Calculated properties

gaseous [Ti(OMe)4]2
functional: PBE0-D3(BJ)
shortest Ti-O bond length (center to ligand): 1.801 Å
d_max(Ti-O), center to ligand: 2.105 Å
intrinsic atomic orbital partial charge on the central titanium: 1.53 e
Bader charge of the central Ti atom: 2.35 e
M···M distance (M = central atom): 3.277 Å

gaseous Ti(OMe)4(NHMe2)
functional: PBE0-D3(BJ)
shortest Ti-O bond length (center to ligand): 1.811 Å
d_max(Ti-O), center to ligand: 1.832 Å
Ti-N internuclear separation (center-ligand): 2.330 Å
intrinsic atomic orbital partial charge on the central titanium: 1.53 e
Bader charge of the central Ti atom: 2.34 e

gaseous Ti(OH)4⁻, doublet, anion of: tetrahydroxotitanium
functional: ωB97X-D3(BJ)
distance from the Ti centre to the nearest ligand O atom: 1.921 Å
center-to-ligand d_max(Ti–O): 1.940 Å
θ_min(O–Ti–O): 101 °
max. bond angle O-Ti-O: 116 °

tetragonal BTO (No. 99), tetragonal perovskite structure, in shear on (010) along [001], other stresses relaxed
functional: DFT-r2SCAN
remark: in r2SCAN the structure is unstable, or nearly so, even before it's strained
d_min(Ti–O) at peak stress (neighbor pairs of the unstrained lattice): 1.78 Å
longest Ti-O distance at maximum stress among pairs that are neighbours in the undeformed lattice: 2.72 Å
d_min(Ba–O) at peak stress (neighbor pairs of the unstrained lattice): 2.71 Å
longest Ba-O distance at maximum stress among pairs that are neighbours in the undeformed lattice: 3.20 Å